Calculated properties

PBEsol predicts that SrPb₅Te₆ (strontium lead telluride) (No. 12) (+3% biaxial strain in the (010) plane) (remark: doubtful) has an average high-frequency dielectric constant of 20.20 and a polarization-averaged long-wavelength refractive index of 4.494. HSE06 predicts that delta-AuSn (P63/mmc) (-2.4% biaxial strain in the (0001) plane) has a lowest Γ-point phonon frequency excluding acoustic modes (imaginary reported as negative) of 61.15 cm^-1. revPBE0 gives C1 Mn1 N2 (No. 166) a net magnetic moment μ of 0.00 Bohr magnetons per atom. PET-OMat-S (machine-learned potential) predicts that intermetallic SrPb₂Bi (No. 123) (+1.6% biaxial strain in the (110) plane) has an E_strained − E_unstrained of 2.811 meV per atom and an average in-plane stress (tensile positive) of 0.841 GPa. r2SCAN predicts that Ruddlesden-Popper Ba2SnO4 (I4/mmm) (remark: doubtful) has a lattice thermal conductivity perpendicular to the c axis at 300 K of 6.841 W/(m K). TM gives H4 S1 Y2 (No. 166) an E_f of -1.17 eV per atom. HSE06 predicts that ZrAl7 (Fm-3m) has a lowest Γ-point phonon frequency excluding acoustic modes (imaginary reported as negative) of 78.09 cm^-1. HISS gives C15 Laves phase TaV₂ (+1.6% biaxial strain in the (111) plane) (remark: without LO-TO splitting) a highest optical phonon frequency at Γ of 305 cm^-1. r2SCAN gives Cl1 Fe1 O6 Rb1 (No. 149) (remark: doubtful) an effective mass of electrons of 5.05 mₑ. PBEsol+SOC predicts that BiCrO₃ (bismuth chromium oxide) (No. 161) has a net magnetic moment μ of 0.00 Bohr magnetons per atom. Measurements on BiCrO3 (C2/c) find a saturation moment per atom of 0.01 μB (in a saturating field, approximate weak net moment of antiferromagnet, below 120 K). r2SCAN gives intermetallic Cu₁₀InSn (No. 12) (-0.8% biaxial strain in the (010) plane) a lattice parameter a of 7.678 Å, a unit-cell edge length b of 7.770 Å, a c of 5.567 Å, a crystal density of 9.250 g/cc, a mean nearest-neighbour distance of 2.536 Å and a min. Sn–1NN distance of 2.631 Å. PET-MAD-S 1.6 (machine-learned potential) gives Ge1 N4 Si1 Zn2 (No. 82) a lowest Γ-point phonon frequency excluding acoustic modes (imaginary reported as negative) of 181.4 cm^-1.